crystal, space group, system, method, remark, result, experiment
Sr4SiI4, #12, -, DFT-r2SCAN, -, formation energy per atom -1.48 eV/atom, -
Cu2CrO5, I41/a, -, DFT-r2SCAN, -, magnetic moment per atom 0.00 μB per atom, -
BaSrRu4As4, P4/mmm, -, DFT-r2SCAN, -, formation energy per atom -0.79 eV/atom, -
delafossite AuAlO2, #166, -, r2SCAN+rVV10, -, density 9.64 g/cm3; formation energy ΔEcp relative to the most competing phases 19 meV/atom; cohesive energy 5.44 eV/atom, -
anti-post-perovskite V3PN, -, -, DFT-PBE, -, theoretical electronic band gap 0.00 eV, "band gap = 0 eV (filled Re3B type, a metal, no gap)"
LaNiIr4, #65, -, DFT-r2SCAN, -, magnetic moment per atom 0.14 μB per atom, -
ZrNiAl-type LaPtSn, -, -, DFT-r2SCAN, -, theoretical electronic band gap 0.00 eV, -
LaPt4Cd, P63mc, -, DFT-r2SCAN, -, mean atomic volume 18.9 Å^3/atom, -
LuScNi2Sn, #59, -, DFT-r2SCAN, -, density 8.48 g/cm3; cohesive energy 4.76 eV/atom; DOS at the Fermi level 0.60 per eV per atom, -
Pb3Bi2Si3O12, #176, -, DFT-r2SCAN, -, formation energy per atom -2.10 eV/atom, -
Ti2PTe2, P-3m1, -, r2SCAN+D4, -, density 5.65 g/cm3; formation energy ΔEcp relative to the most competing phases -11 meV/atom; DOS at the Fermi level 0.39 per eV per atom, -
CuSi2O5, #36, -, r2SCAN+rVV10, -, formation energy ΔEcp relative to the most competing phases 62 meV/atom, -
Cr3O8, #14, -, DFT-r2SCAN, -, highest magnetic moment on any atom 1.57 Bohr magnetons; volume magnetization μ0M 0.00 T; energy of the lowest non-ferromagnetic order relative to the ferromagnetic state -9 meV per magnetic atom, -
nickel(II) orthosilicate spinel, -, -, DFT-r2SCAN, -, rigidity modulus 107 GPa; Young's modulus 277 GPa, "shear modulus = 106 GPa (spinel, single crystal, 298 K)"
ordered SrTe0.25S0.75, #166, -, r2SCAN+rVV10, -, formation energy per atom -2.35 eV/atom, -
Ti3AgN, Cmcm, -, DFT-r2SCAN, -, magnetic moment per atom 0.00 μB per atom, -
lutetium(III) sulfide, #62, -, DFT-PBE, -, compression modulus 80 GPa, -
Rh2MnSi, #225, -, DFT-r2SCAN, -, energy of the lowest non-ferromagnetic order relative to the ferromagnetic state 96 meV per magnetic atom, -
KCo2Se2, #139, -, DFT-r2SCAN, the magnetic order is undecided, magnetic moment per atom 0.00 μB per atom, -
LaPtAl2, #63, -, DFT-PBE, -, density 7.51 g/cm3; formation energy ΔEcp relative to the most competing phases -24 meV/atom; cohesive energy 5.09 eV/atom; DOS at the Fermi level 0.47 per eV per atom, -
CsCaBi, #62, -, DFT-HSE06, -, theoretical minimum vertical gap between the valence and conduction bands 1.74 eV, -
La(CN2)Cl, #11, -, DFT-HSE06, -, theoretical minimum vertical gap between the valence and conduction bands 5.05 eV, -
NaLi4CuN2, #191, -, DFT-HSE06, -, formation energy per atom -0.24 eV/atom, -
CsBaBi, Pnma, -, r2SCAN+rVV10, -, magnetic moment per atom 0.00 μB per atom, -
Ba3Ir2O9, R-3m, transition: Néel, r2SCAN fit to orders, -, Weiss temperature θ from a fit to spin-configuration energies -711 K; spin-wave bandwidth from exchange constants fitted to magnetic orderings 85 meV; magnon velocity vm by energy-mapping analysis 44.3 km s⁻¹, -
Li3Ta2S4Cl, #166, -, DFT-r2SCAN, -, mean atomic volume 15.7 Å^3/atom, -
bromide of Millon's base (Hg2NBr), -, -, r2SCAN+D4, -, formation energy per atom 0.21 eV/atom, Hg2NBr (phase not stated): formation enthalpy = 15 kcal/mol
C3PN3, #161, -, r2SCAN+D4, -, formation energy per atom 0.65 eV/atom, -
Rb2InAsCl6, #225, -, r2SCAN+rVV10, -, formation energy per atom -1.47 eV/atom, -
CoBeB, P-62m, no spin, DFT-r2SCAN, -, density 5.88 g/cm3; cohesive energy 5.12 eV/atom; DOS at the Fermi level 0.636 per eV per atom, -
LuVNi2Sb2, #122, -, DFT-r2SCAN, -, mean atomic volume 18.7 Å^3/atom, -
LiYbBi, #62, -, r2SCAN+rVV10, -, formation energy per atom -0.90 eV/atom, -